DFT results

## AlCu2BS4 (space group #82), Zn substituting for Al (ZnAl), sublattice concentration 1/4
N12 results
substitution energy E_sub: 1.26 eV

## VCo2SiGe (space group #63)
PET-OMat-S (machine-learned potential) results
V/N: 13.1 Å³/atom

## Al4Co (space group #139), neutral Al vacancy (VAl) (13-fold site), calculated in a cell of 25 atoms
r²SCAN results
mean outward relaxation of the nearest neighbours around the defect: -0.034 Å
maximum host-atom displacement: 0.068 Å

## TiAl (titanium monoaluminide) (space group #156), Hf substituting for Ti (HfTi) (site 1 of 5), sublattice concentration 1/20
r²SCAN results
D(E) averaged from about 0.4 eV below to about 0.4 eV above EF: 0.809 states/eV per atom